Simulation summary

Formula  Space group  Case  Functional  Remark  Isotropic ⁹¹Zr HFCC [MHz]
monoclinic ZrO2  P21/c  vacancy of Zr, charge -3, spin 1/2, about C1 symmetry, nucleus: Zr with 7 O at 1.92 to 2.32 Å, 2.12 Å from the atom with the most spin  PBEsol on HSE06 geometries  this charge is never the stable one; the isotropic part is numerically unsure by about 3 MHz; the isotropic part lacks core polarization  8.97